Simulation summary

[ωB97X-D3(BJ)] gaseous SnF2(OH)2⁻, doublet, anion of: difluorodihydroxotin: Hirshfeld charge q(Sn) = 0.43 e, partial charge per F atom (Hirshfeld) = -0.40 e, Hirshfeld charge per hydroxo ligand = -0.31 e, spin population (Hirshfeld) of the tin atom = 0.63, Hirshfeld spin population on each F atom = 0.12, spin population on each coordinated hydroxide from Hirshfeld analysis = 0.07
[ωB97X-D3(BJ)] gaseous SnCl(NH2)2⁻, singlet, anion of: diamidochlorotin: Hirshfeld charge q(Sn) = 0.12 e, Hirshfeld charge q(Cl) = -0.49 e, charge on each amido ligand (Hirshfeld) = -0.31 e
[ωB97X-D3(BJ)] gaseous SnMeCl⁺, doublet, cation of: chloro(methyl)tin: Hirshfeld charge q(Sn) = 0.85 e, charge on the methyl ligand from Hirshfeld population analysis = 0.20 e, Hirshfeld charge q(Cl) = -0.05 e, spin population (Hirshfeld) of the tin atom = 0.49, Hirshfeld spin population on the methyl ligand = 0.41, spin population (Hirshfeld) of the chlorine atom = 0.10
[ωB97X-D3(BJ)] gaseous SnMe3(CH2Ph)⁻, doublet, anion of: (benzyl)trimethyltin (remark: the ion is at best metastable): Hirshfeld charge q(Sn) = 0.24 e, least positive q_Hirshfeld on one Me ligand = -0.30 e, most positive Hirshfeld partial charge among the CH3 ligands = -0.24 e, Hirshfeld charge on the benzyl ligand = -0.48 e, spin population (Hirshfeld) of the tin atom = 0.45, lowest Hirshfeld spin population among the CH3 ligands = 0.01
[ωB97X-D3(BJ)] gaseous SnO⁻, doublet, anion of: tin monoxide: Hirshfeld charge q(Sn) = -0.36 e, Hirshfeld charge q(O) = -0.64 e, spin population (Hirshfeld) of the tin atom = 0.84, spin population (Hirshfeld) of the oxygen atom = 0.16
[ωB97X-D3(BJ)] gaseous SnS2⁺, doublet, cation of: tin disulfide: Hirshfeld charge q(Sn) = 0.81 e, minimum Hirshfeld charge on a single S atom = 0.00 e, most positive Hirshfeld charge on a single S atom = 0.19 e, spin population (Hirshfeld) of the tin atom = -0.02, lowest Hirshfeld spin population among the sulfur atoms = 0.14, maximum Hirshfeld spin population on a single S atom = 0.88
[ωB97X-D3(BJ)] gaseous SnCl2(NMe2), name: dichloro(dimethylamido)tin: Hirshfeld charge q(Sn) = 0.33 e, partial charge per Cl atom (Hirshfeld) = -0.29 e, q_Hirshfeld(NMe2) = 0.24 e, spin population (Hirshfeld) of the tin atom = 0.02, Hirshfeld spin population on each Cl atom = 0.01, spin population (Hirshfeld) on N(CH3)2 = 0.95
[ωB97X-D3(BJ)] gaseous SnF2Br2⁺, doublet, cation of: dibromodifluorotin: Hirshfeld charge q(Sn) = 0.88 e, partial charge per F atom (Hirshfeld) = -0.19 e, partial charge per Br atom (Hirshfeld) = 0.25 e, spin population (Hirshfeld) of the tin atom = 0.01, Hirshfeld spin population on each F atom = 0.00, Hirshfeld spin population on each Br atom = 0.50